Simulation summary

compound & symmetry & case & functional & result \\
\hline
TiMo$_{3}$N$_{2}$ & Imm2 & +2% equibiaxial strain in (001), other strain components zero & DFT (PBE) & nearest-neighbor distance averaged over all atoms 2.085 Å; shortest center-to-vertex distance in the Mo coordination polyhedron 2.086 Å; largest Mo–ligand distance in the first coordination shell 2.181 Å \\
Y4InN5 & R-3m & on the lattice of Sc4InN5 & DFT (PBEsol) & nearest-neighbor distance averaged over all atoms 2.249 Å; mean Y-site bond distance (CN = 6) 2.265 Å \\
zinc-blende AlAs & F-43m & +1.6% biaxial strain in the (110) plane, other dimensions held & r2SCAN meta-GGA & nearest-neighbor distance averaged over all atoms 2.478 Å; shortest center-to-vertex distance in the Al coordination polyhedron 2.478 Å; largest Al–ligand distance in the first coordination shell 2.491 Å \\
tetragonal PbTiO$_{3}$ & P4mm & +2% equibiaxial strain in (001), other strain components zero & DFT (PBEsol) & nearest-neighbor distance averaged over all atoms 2.009 Å; shortest center-to-vertex distance in the Pb coordination polyhedron 2.507 Å; largest Pb–ligand distance in the first coordination shell 2.848 Å \\
HfZrO$_{4}$ & P2$_{1}$/c & +2.25% shear deformation between [001] and [010] & DFT-LDA & nearest-neighbor distance averaged over all atoms 2.061 Å; shortest center-to-vertex distance in the Hf coordination polyhedron 2.048 Å; largest Hf–ligand distance in the first coordination shell 2.082 Å \\
wurtzite MgSe & - & +4.5% equibiaxial strain in (11$\bar{2}$0), other strain components zero & DFT (PBEsol) & nearest-neighbor distance averaged over all atoms 2.636 Å; shortest center-to-vertex distance in the Se coordination polyhedron 2.636 Å; largest Se–ligand distance in the first coordination shell 2.663 Å \\
InAlPSb & R3m & +2.4% equibiaxial strain in (0001), other strain components zero & DFT (PBEsol) & nearest-neighbor distance averaged over all atoms 2.595 Å; shortest center-to-vertex distance in the In coordination polyhedron 2.569 Å; largest In–ligand distance in the first coordination shell 2.750 Å \\
Ag$_{5}$CuIn$_{2}$ & Pmm2 & +1.8% shear deformation between [100] and [001] & DFT (PBE) & nearest-neighbor distance averaged over all atoms 2.898 Å; shortest center-to-vertex distance in the Ag coordination polyhedron 2.891 Å; largest Ag–ligand distance in the first coordination shell 3.039 Å \\